Calculated properties

Compound, Symmetry, Functional, Calculated band gap [eV]
La2ScAlO6, P2_1/c, DD-RSH-CAM with spin-orbit coupling, 6.93